Simulation summary

r2SCAN+rVV10 predicts that the Mo interstitial in GeAsSe [Pnna, No. 52] (remark: this charge state isn't settled) has a d_min(Mo–Ge), q = -3 of 2.46 angstrom and a d_min(Mo–Ge), q = -4 of 2.47 angstrom.